Computed values

1. BaCaVO9P2 (P21/c): r2SCAN+U (on a learned potential's structures, which DFT didn't relax again where its forces were small, with any size correction from that potential's own relaxations) (remark: here with no correction for the supercell's size) migration barrier for interstitial H along the easiest path 0.748 eV
2. VCaSi4O11 (Pna21): r2SCAN+U (on a learned potential's structures, which DFT didn't relax again where its forces were small, with any size correction from that potential's own relaxations) (remark: here with no correction for the supercell's size) migration barrier for interstitial H along the easiest path 1.254 eV
3. Ca2Mn3O8 (C2/m): r2SCAN+U (on a learned potential's structures, which DFT didn't relax again where its forces were small, with any size correction from that potential's own relaxations) migration barrier for interstitial H along the easiest path 0.885 eV
4. forsterite (Mg2SiO4) (Pnma): r2SCAN+U (on a learned potential's structures, which DFT didn't relax again where its forces were small, with any size correction from that potential's own relaxations) migration barrier for interstitial H along the easiest path 0.222 eV
5. LiGdMo2O8 (I-4), ion: H, by: interstitial, directions: 1: r2SCAN (on a learned potential's structures, which DFT didn't relax again where its forces were small, with any size correction from that potential's own relaxations) (remark: here with no correction for the supercell's size) migration barrier for interstitial H along the easiest path 0.55 eV
6. zircon-type scandium vanadate: r2SCAN (on a learned potential's structures, which DFT didn't relax again where its forces were small, with any size correction from that potential's own relaxations) migration barrier for interstitial H along the easiest path 0.426 eV
7. monoclinic molybdenum dioxide, ion: H, by: interstitial, directions: 1: r2SCAN (on a learned potential's structures, which DFT didn't relax again where its forces were small, with any size correction from that potential's own relaxations) migration barrier for interstitial H along the easiest path 1.007 eV
8. V3Sc2O8 (P-1): r2SCAN+U (on a learned potential's structures, which DFT didn't relax again where its forces were small, with any size correction from that potential's own relaxations) migration barrier for interstitial H along the easiest path 1.022 eV